Calculated properties

Crystal  System  Method  Remark  Bader charge of C (ground state) [e]  Bader charge of C (with the core hole, counting its charge) [e]  Adsorbate's gain of Bader electrons with the core hole (which overstates the charge transfer)
amorphous SiO2 surface with OH at an areal density of 4.1 nm⁻²  C atom (in a molecule with no bond to the surface; bonded to 3 H and C; 0.5 Å below the adsorbate-free surface's top heavy atom) of intact adsorbed GaEt3, adsorption density 0.69 nm⁻²  r2SCAN on r2SCAN+rVV10 geometries  one small patch, and a learned potential made the glass; the surface is metastable, as it has a lower form  0.02  -1.09  0.07